Calculations on Tl2FeSe2 in Ibam (on the lattice of K2FeSe2) with r2SCAN+rVV10 yield a net magnetic moment of 0.80 μB/atom.

Calculations on Al$_8$Fe$_4$Hf in No. 139 (at 10 GPa) with DFT-PBEsol yield a density of states within about 0.4 eV of the Fermi level of 0.520 states/eV per atom, a spin polarisation near the Fermi level of -9.32 %, a largest spin moment on one atom of 1.141 μB, a magnetocrystalline anisotropy (positive for an easy axis) of -0.116 meV/atom, a magnetocrystalline anisotropy per volume (positive for an easy axis) of -1.446 MJ/m³ and an orbital moment of the most magnetic element of 0.024 μB.

With DFT-r2SCAN, we obtain for Au$_3$GeMg$_4$ in No. 166 a formation energy of -0.48 eV/atom.

With WC, we obtain for Ni$_3$Ta in No. 59 (-1% biaxial strain in the (001) plane) a density of states within about 0.2 eV of the Fermi level of 0.607 states/eV per atom.

With DFT-PBEsol, we obtain for MnO in No. 166 (-3.6% biaxial strain in the (0001) plane, other dimensions held) a net magnetic moment of 0.00 μB/atom.

Calculations on Cs3Rb3Bi2 in P3m1 (+0.8% biaxial strain in the (0001) plane) with DFT-HSE06 yield a strain normal to the (0001) plane of -0.303 %.

With AM05, we obtain for BMn$_2$ in No. 70 (+1.2% shear strain between [001] and [100]) a density of states within about 0.4 eV of the Fermi level of 0.971 states/eV per atom.

Calculations on O$_2$Sc$_2$Se in No. 164 with HSEsol yield a calculated band gap of 1.98 eV.

With AM05, we obtain for NiPt3Si8 in Pm-3m (+1.2% biaxial strain in the (110) plane) a density of states within about 0.4 eV of the Fermi level of 0.321 states/eV per atom and a mean in-plane stress, positive in tension of 1.581 GPa.

Calculations on AuRbSe$_2$Te in No. 15 with PBEsol+D3 yield a formation energy of -0.38 eV/atom.

With DFT-r2SCAN, we obtain for SrCa3Rh2Ag2N2 in Fmmm a formation energy of -0.58 eV/atom.

With PBEsol+SOC, we obtain for Al$_7$Co$_3$Ni$_2$Pt$_2$ in No. 10 (+1.5% shear strain between [010] and [100]) a density of states within about 0.4 eV of the Fermi level of 0.518 states/eV per atom, a largest spin moment on one atom of 0.533 μB and a largest orbital moment on one atom, in size of 0.022 μB.